We ran RPBE on a (011)-oriented dicobalt nitride surface [Pnnm, #58] and found that its adsorption energy of H by RPBE is -0.24 eV, its adsorption energy of N by RPBE is 0.25 eV and its adsorption energy of H less that of N by RPBE is -0.49 eV.
When TiNbCuZnGa4 [P4/mmm] is calculated with r²SCAN, the volume is 14.8 Å³ per atom.
When In19Se18 [P-6m2] is calculated with r²SCAN+rVV10, the energy of formation is -0.58 eV per atom.
We ran r²SCAN+rVV10 on NiPt2AgAu intermetallic [Cmmm, #65] and found that its volume is 15.0 Å³ per atom.
We ran r²SCAN on a (010)-oriented Ca6Dy4As6S3 surface [C2/m, #12] and found that its surface energy is 0.66 J/m².
We ran r²SCAN on Ra2PtAu2 intermetallic [Cmcm, #63] and found that its shear modulus is 18 GPa and its Young's modulus is 47 GPa.
We ran r²SCAN on B3CN3 [Cc, #9] and found that its density is 2.20 g/cm³, its energy above competing phases is 39 meV/atom and its cohesive energy is 6.94 eV/atom.
When aluminum molybdenum oxide (Al3MoO6) [R32, #155] is calculated with r²SCAN+U, the shear modulus is 137 GPa and the Young's modulus is 345 GPa.
When lanthanum copper tin selenide (La3Cu3Sn2Se2) [I213, #199] is calculated with r²SCAN, the net moment is 0.00 μB per atom.
We ran r²SCAN+rVV10 on NaSbO2(OH)2 [P21/c, #14] and found that its density is 4.39 g/cm³, its energy above competing phases is 57 meV/atom and its cohesive energy is 3.99 eV/atom.
We ran HSE on InSb3O6 [P-1, #2] and found that its net moment is 0.00 μB per atom.
When Sr3Cd2As2Se2 [R-3m, #166] is calculated with r²SCANh, the calculated least direct gap is 1.69 eV, the calculated band gap with spin-orbit coupling is 1.56 eV, the density is 5.24 g/cm³ and the energy above competing phases is 1 meV/atom.